First-principles data

Task: estimate the transition-state theory on RPBE//r²SCAN+rVV10 result for the reaction N2H4 → NH2* + NH2* (dissociative adsorption) on bare Ni(111) (0.83 nm² cell) (remark: r2SCAN+rVV10 missed its lab check on barriers).
Answer: log₁₀ of the first-order rate constant for reaction from the adsorbed state, in s⁻¹, at 100 °C 7.8, log₁₀ of the first-order rate constant for reaction from the adsorbed state, in s⁻¹, at 200 °C 8.9, log₁₀ of the first-order rate constant for reaction from the adsorbed state, in s⁻¹, at 300 °C 9.7 and log₁₀ of the first-order rate constant for reaction from the adsorbed state, in s⁻¹, at 400 °C 10.2

Task: estimate the transition-state theory on RPBE//r²SCAN+rVV10 result for the reaction AsH2* → AsH* + H* (decomposition of an adsorbed fragment; the group's H moves to a surface Ge atom that is bonded to its site, and its As atom bonds to a surface Ge atom that is bonded to its site) at neighbouring atoms of two dimers in one row (Ge-AsH2 and Ge-H) on Ge(001) 2×1 surface without co-adsorbates (cell cross-section 2.56 nm² parallel to the surface) (remark: r2SCAN+rVV10 missed its lab check on barriers).
Answer: log₁₀ of the first-order rate constant for barrier crossing at 300 °C, in s⁻¹ 7.7, log₁₀ of the first-order rate constant for barrier crossing at 400 °C, in s⁻¹ 8.4 and log₁₀ of the first-order rate constant for barrier crossing at 500 °C, in s⁻¹ 8.9

Q: What does transition-state theory on HSE06-D3(BJ)//r²SCAN+rVV10 give for the reaction OH* + H2S → SH* + H2O (surface group's replacement) on hydroxylated anatase TiO2(001) with 4.7×10¹⁴ cm⁻² terminal OH groups (cell cross-section 1.28 nm² parallel to the surface) (remark: not checked against measurements; the products lie above the transition state)?
A: The log₁₀ of the first-order rate constant for reaction from the adsorbed state, in s⁻¹, at 300 °C is 4.7 and the log₁₀ of the first-order rate constant for reaction from the adsorbed state, in s⁻¹, at 400 °C is 5.8.

Task: estimate the transition-state theory on r²SCAN+rVV10 result for the reaction N-H* + N-Zr(C5H5)(NMe2)2* → (N)2Zr(C5H5)(NMe2)* + HNMe2 (later ligand exchange; following N-H* + ZrCp(NMe2)3 → N-Zr(C5H5)(NMe2)2* + HNMe2; the grafted Zr is bonded to one NH of the surface) on β-Si3N4(0001) slab with 6.0 NH2 and 6.0 NH surface sites per nm² (calculated in a cell of 1.50 square nanometers) (remark: this method missed its lab check on barriers; may be largely strain).
Answer: base-10 logarithm of the rate constant in s⁻¹ for crossing the activation barrier at 100 °C 3.5, base-10 logarithm of the rate constant in s⁻¹ for crossing the activation barrier at 200 °C 5.4, base-10 logarithm of the rate constant in s⁻¹ for crossing the activation barrier at 300 °C 6.6 and base-10 logarithm of the rate constant in s⁻¹ for crossing the activation barrier at 400 °C 7.5

Task: estimate the transition-state theory on HSE06-D3(BJ)//r²SCAN+rVV10 result for the reaction SiH2Cl* → SiHCl* + H* (decomposition of an adsorbed fragment; the group's H moves to a surface Si atom that is three or more bonds from its site, and its Si atom bonds to a surface Si atom that is two bonds from its site) at the two atoms of one dimer (Si-SiH2Cl and Si-Cl) on otherwise clean Si(001)-2×1 under −1.5% in-plane strain (cell cross-section 2.29 nm² parallel to the surface) (remark: r2SCAN+rVV10 missed its lab check on barriers; a bare dimer is flat rather than buckled in some state; a spin crossing wasn't calculated; the reference surface relaxed to a lower form).
Answer: log₁₀ of the first-order rate constant for barrier crossing at 400 °C, in s⁻¹ 5.2, log₁₀ of the first-order rate constant for barrier crossing at 600 °C, in s⁻¹ 6.9, log₁₀ of the first-order rate constant for barrier crossing at 800 °C, in s⁻¹ 8.0 and log₁₀ of the first-order rate constant for barrier crossing at 1000 °C, in s⁻¹ 8.8

Q: What does transition-state theory on ωB97M-V//r²SCAN+rVV10 give for the reaction WF6 → WF5* + F* (dissociative adsorption) on bare MgO film surface, (100) orientation (cell cross-section 1.41 nm² parallel to the surface) (remark: r2SCAN+rVV10 missed its lab check on barriers)?
A: The log₁₀ of the first-order rate constant for reaction from the adsorbed state, in s⁻¹, at 100 °C is -4.3, the log₁₀ of the first-order rate constant for reaction from the adsorbed state, in s⁻¹, at 200 °C is -0.5, the log₁₀ of the first-order rate constant for reaction from the adsorbed state, in s⁻¹, at 300 °C is 1.9 and the log₁₀ of the first-order rate constant for reaction from the adsorbed state, in s⁻¹, at 400 °C is 3.7.

Task: estimate the transition-state theory on rev-vdW-DF2//r²SCAN+rVV10 result for the reaction Zn-O-H* + Ti(OMe)4 → Zn-O-Ti(OMe)3* + MeOH (next cycle's ligand exchange; following O-H* + ZnMe2 → O-ZnMe* + CH4 and then O-ZnMe* + H2O → O-Zn(OH)* + CH4; the grafted Zn is bonded to one O and one OH of the surface) on α-cristobalite SiO2(101) with a single-silanol surface concentration of 4.9 × 10¹⁴ cm⁻² (calculated in a cell of 1.63 square nanometers) (remark: r2SCAN+rVV10 missed its lab check on barriers; the products lie above the transition state).
Answer: log10 of the first-order rate constant in s⁻¹ for barrier crossing from the adsorbed state at 100 °C 3.9, log10 of the first-order rate constant in s⁻¹ for barrier crossing from the adsorbed state at 200 °C 5.7, log10 of the first-order rate constant in s⁻¹ for barrier crossing from the adsorbed state at 300 °C 6.9 and log10 of the first-order rate constant in s⁻¹ for barrier crossing from the adsorbed state at 400 °C 7.8

Q: What does transition-state theory on RPBE//r²SCAN+rVV10 give for the reaction AsH2C(CH3)3(g) → AsHC(CH3)3* + H* (dissociative adsorption; AsHC(CH3)3 goes to the Ge atom and H to the Sn atom) at the two atoms of one dimer (bare Ge and bare Sn) on unpassivated, adsorbate-free Ge(001) surface, 2×1 (cell cross-section 2.56 nm² parallel to the surface) (remark: r2SCAN+rVV10 missed its lab check on barriers)?
A: The log₁₀ of the first-order rate constant for reaction from the adsorbed state, in s⁻¹, at 300 °C is 5.5, the log₁₀ of the first-order rate constant for reaction from the adsorbed state, in s⁻¹, at 400 °C is 6.6 and the log₁₀ of the first-order rate constant for reaction from the adsorbed state, in s⁻¹, at 500 °C is 7.4.

Q: What does transition-state theory on rev-vdW-DF2//r²SCAN+rVV10 give for the reaction O-InMe2* + O3 → O-InMe(OOOMe)* (oxidant's insertion; following O-H* + InMe3 → O-InMe2* + CH4; the grafted In is bonded to one O and one OH of the surface) on hydroxylated bixbyite In2O3(111), with 3.4 bridging OH per nm² (1.78 nm² cell) (remark: not checked against measurements; a barrierless path may exist; one determinant describes ozone poorly; the saddle may be that of another motion; the surface has already gained unpaired spins)?
A: The log₁₀ of the first-order rate constant for reaction from the adsorbed state, in s⁻¹, at 100 °C is 11.0, the log₁₀ of the first-order rate constant for reaction from the adsorbed state, in s⁻¹, at 200 °C is 11.4, the log₁₀ of the first-order rate constant for reaction from the adsorbed state, in s⁻¹, at 300 °C is 11.6 and the log₁₀ of the first-order rate constant for reaction from the adsorbed state, in s⁻¹, at 400 °C is 11.7.

Task: estimate the transition-state theory on RPBE//r²SCAN+rVV10 result for the reaction O-H* + O-In(OH)2* → (O)2In(OH)* + H2O (condensation; following O-H* + InMe3 → O-InMe2* + CH4 and then O-InMe2* + H2O → O-InMe(OH)* + CH4 and then O-InMe(OH)* + H2O → O-In(OH)2* + CH4; the grafted In is bonded to one O and two OH of the surface) on hydroxylated α-Al2O3(0001), with 15.3 bridging OH per nm² (1.37 nm² cell) (remark: not checked against measurements; the products lie above the transition state).
Answer: base-10 logarithm of the rate constant in s⁻¹ for crossing the activation barrier at 100 °C 3.6, base-10 logarithm of the rate constant in s⁻¹ for crossing the activation barrier at 200 °C 5.5, base-10 logarithm of the rate constant in s⁻¹ for crossing the activation barrier at 300 °C 6.8 and base-10 logarithm of the rate constant in s⁻¹ for crossing the activation barrier at 400 °C 7.7

Q: What does transition-state theory on rev-vdW-DF2//r²SCAN+rVV10 give for the reaction AsH2C(CH3)3(g) + Cl* → AsHC(CH3)3* + HCl(g) (exchange with a surface group; the molecule's H atom bonds to the surface group's Cl atom, and the rest of the molecule stays on the surface) at a surface Ga atom on otherwise clean GaAs(111)A-2×2 (neighbouring As site occupied by H, cell area 1.66 nm²) (remark: not checked against measurements; the barrier may be largely the molecule's release from another site; the products lie above the transition state)?
A: The log₁₀ of the first-order rate constant for reaction from the adsorbed state, in s⁻¹, at 400 °C is 2.9, the log₁₀ of the first-order rate constant for reaction from the adsorbed state, in s⁻¹, at 550 °C is 4.8 and the log₁₀ of the first-order rate constant for reaction from the adsorbed state, in s⁻¹, at 700 °C is 6.1.

Task: estimate the transition-state theory on HSE06-D3(BJ)//r²SCAN+rVV10 result for the ligand transfer F* + SiBr(CH3)3 → Br* + SiF(CH3)3, which hands Br to a top Zn atom (originally bonded to 4 F and 1 O) on F-terminated wurtzite ZnO(10-10) with 11.9 F/nm² (simulation cell with a 1.34 nm² cross-section parallel to the surface) (remark: r2SCAN+rVV10 missed its lab check on barriers; the barrier may be largely the molecule's release from another site; the surface is metastable, as it has a lower form).
Answer: log10 of the first-order rate constant in s⁻¹ for reaction of the adsorbed reactant at 150 °C 4.3, log10 of the first-order rate constant in s⁻¹ for reaction of the adsorbed reactant at 250 °C 5.9 and log10 of the first-order rate constant in s⁻¹ for reaction of the adsorbed reactant at 350 °C 6.9

Task: estimate the transition-state theory on ωB97M-V//r²SCAN+rVV10 result for the reaction H* + H* → H2(g) (recombinative desorption) at two bonded surface atoms (In-H and P-H) on otherwise clean InP(110) (1.47 nm² cell) (remark: r2SCAN+rVV10 missed its lab check on barriers; a higher saddle may lie on the way).
Answer: log₁₀ of the first-order rate constant for barrier crossing at 400 °C, in s⁻¹ -1.0, log₁₀ of the first-order rate constant for barrier crossing at 550 °C, in s⁻¹ 1.6 and log₁₀ of the first-order rate constant for barrier crossing at 700 °C, in s⁻¹ 3.4

Task: estimate the transition-state theory on r²SCAN+rVV10 result for the reaction N-H* + MoO2Cl2 → N-MoO2Cl* + HCl (first ligand exchange) on θ-TaN(0001) capped by a complete NH layer in place of the next N plane (cell cross-section 0.89 nm² parallel to the surface) (remark: this method missed its lab check on barriers; a higher saddle may lie on the way; a lower path may exist; a structure isn't fully relaxed; its electronic state is in doubt).
Answer: log₁₀ of the first-order rate constant for reaction from the adsorbed state, in s⁻¹, at 100 °C -0.6, log₁₀ of the first-order rate constant for reaction from the adsorbed state, in s⁻¹, at 200 °C 1.9, log₁₀ of the first-order rate constant for reaction from the adsorbed state, in s⁻¹, at 300 °C 3.5 and log₁₀ of the first-order rate constant for reaction from the adsorbed state, in s⁻¹, at 400 °C 4.7

Q: What does transition-state theory on ωB97M-V//r²SCAN+rVV10 give for the reaction Ga(CH3)2* → GaCH3* + CH3* (decomposition of an adsorbed fragment; the group's CH3 moves to a surface In atom that is bonded to its site, and its Ga atom bonds to a surface As atom that is two bonds from its site) at two bonded surface atoms (In-CH3 and As-Ga(CH3)2) on otherwise clean InAs(110) surface (cell cross-section 1.57 nm² parallel to the surface) (remark: r2SCAN+rVV10 missed its lab check on barriers)?
A: The log₁₀ of the first-order rate constant for barrier crossing at 400 °C, in s⁻¹ is 4.1, the log₁₀ of the first-order rate constant for barrier crossing at 550 °C, in s⁻¹ is 5.7 and the log₁₀ of the first-order rate constant for barrier crossing at 700 °C, in s⁻¹ is 6.8.

Task: estimate the transition-state theory on ωB97M-V//r²SCAN+rVV10 result for the ligand transfer F* + AlH(CH3)2 → H* + AlF(CH3)2, which hands H to a top La atom (originally bonded to 9 F) on LaF3 (0001) (simulation cell with a 1.33 nm² cross-section parallel to the surface) (remark: r2SCAN+rVV10 missed its lab check on barriers; a higher saddle may lie on the way; a lower path may exist; other bonds change too; the barrier may be largely the molecule's release from another site; the products lie above the transition state; the saddle may be that of another motion).
Answer: log10 of the first-order rate constant in s⁻¹ for reaction of the adsorbed reactant at 150 °C 0.4, log10 of the first-order rate constant in s⁻¹ for reaction of the adsorbed reactant at 250 °C 2.5 and log10 of the first-order rate constant in s⁻¹ for reaction of the adsorbed reactant at 350 °C 3.9